Simulation summary

AcNiZn2 (No. 63); r²SCAN; distance between the nearest nickel and zinc atoms: 2.53 Å; distance between the nearest actinium and nickel atoms: 2.85 Å
AcZnIO6 (No. 149); r²SCAN; electron eff. mass (ab plane): 0.59 m_0; electron effective mass along [001]: 0.54 m_0
Au2SeBr6 (No. 15); r2SCAN+rVV10; ⟨q_Bader⟩(Au): 0.22 e; ⟨q_Bader⟩(Se): 0.86 e; ⟨q_Bader⟩(Br): -0.22 e
Cs4RbH5 (R-3m); r2SCAN+rVV10; principal component of the electric field gradient at the rubidium site: 2.51 ×10²¹ V/m²; Rb quadrupolar asymmetry parameter ηQ: 0.00; magnitude of e²qQ/h at the Rb site: 8.10 MHz; highest ν_NQR(Rb): 4.05 MHz